| compound | symmetry | functional | remark | ΔH<sub>mix</sub> from the Fm-3m end members Co and Cu [meV atom⁻¹] |
|---|---|---|---|---|
| CoCu | P4/mmm | MACE-MPA-0 (machine-learned potential) | doubtful: the cell and its end members may not have kept one structure | 176.0 |